Compound; Space group; Method; Reflectance (450 nm) [%]; Reflectance (550 nm) [%]; Reflectance (633 nm) [%]; Reflectance (650 nm) [%]
Sn3Rh4ScLa2; P-4m2, #115; r²SCAN; 50; 50; 47; 46